Simulation summary

Cs5AtCl4 [I4/m]
functional: r2SCAN+rVV10
electron band mass: 0.39 mₑ

Sc6CrRu5 [Cmmm]
functional: r2SCAN
unscreened plasma frequency: 4.44 eV
square root of the mean-square Fermi velocity: 4.85 ×10⁵ m/s
bulk resistivity × electron mean free path: 13.1 ×10⁻¹⁶ Ω m²
lowest free-carrier plasma energy: 4.33 eV
ħω_p (max): 4.64 eV
product of resistivity and electron mean free path along the most favourable axis: 12.2 ×10⁻¹⁶ Ω m²